First-principles data

According to r²SCAN+U+rVV10, RbTlCuCl4 (space group P21/m) has a hull distance of 54 meV atom⁻¹, a mass per unit volume of 4.14 g/cm³ and a SOC-corrected formation energy of -1.240 eV atom⁻¹.